When LiMnVF6 in P42nm is calculated with r²SCAN+U, the field gradient Vzz (Li) is -0.054 ×10²¹ V/m², the field gradient's asymmetry (Li) is 0.00, the quadrupole coupling size (Li) is 0.052 MHz, the highest NQR line (Li) is 0.026 MHz, the field gradient Vzz (Mn) is 2.52 ×10²¹ V/m² and the field gradient's asymmetry (Mn) is 0.27.
When K2ScPaS4 in P2/m is calculated with DFT (r2SCAN), the magnetic moment is 0.0 μB/atom.